* Cu (copper) in Fm-3m, No. 225, Mo-S complex formed by replacing two Cu atoms with one Mo and one S, 108-site supercell, 4.53 Å apart, on lattice sites 4.37 Å apart, sharing 2 host neighbours: PBEsol on rescaled r2SCAN geometries (remark: the same calculation in r2SCAN missed its lab check on indium's pairs in Cu and Ag; the interaction reaches far, so further shells and periodic images may matter) pair binding energy (positive when binding is favorable) 0.094 eV